First-principles data

Within HSE06, AgInSO (P2/m) (remark: doubtful: the cell and its end members may not have kept one structure) is found to have a mixing energy relative to AgInO<sub>2</sub> and AgInS<sub>2</sub> in the R-3m structure of 121.8 meV atom⁻¹.